1. ordered LiSn0.5Ge0.5S2 (Cm, no. 8), (100) in-plane biaxial strain of -1.5%: HSE06 a-axis length 8.343 Å, b 9.033 Å, c-axis length 5.854 Å, D_calc 3.266 g/cm³, ⟨d_NN⟩ 2.321 Å, shortest center-to-vertex distance in the Li coordination polyhedron 2.441 Å
2. Nb4W5 (I4/mmm, no. 139), +3.6% [110] uniaxial strain, lateral dimensions fixed: HSE03 electronic density of states near the Fermi level (within about 0.2 eV) 0.558 states/eV per atom